We ran r2SCAN + SOC on RbBiSiS4 (P21/c) and found that its Seebeck coefficient at zero doping and 900 K with 1/τ(E) ∝ DOS(E) is -889 μV/K.
We ran r2SCAN + SOC on palladium diphosphide (PdP₂) (C2/c) (remark: The undoped crystal's own electrons and holes change the coefficient by 10 μV/K or more up to 10¹⁸ per cm³ at 600 K and up to 10¹⁹ at 900 K, and the second set's often at heavier doping and lower temperature too. Those values, of which some even have their sign reversed, hang on the gap, and on giving electrons and holes the same relaxation time. r2SCAN usually makes a gap too narrow. HSE06 gives these bands a gap of 0.99 eV) and found that its Seebeck coefficient at zero doping and 300 K with 1/τ(E) ∝ DOS(E) is -895 μV/K, its Seebeck coefficient at zero doping and 600 K with 1/τ(E) ∝ DOS(E) is -435 μV/K and its Seebeck coefficient at zero doping and 900 K with 1/τ(E) ∝ DOS(E) is -271 μV/K.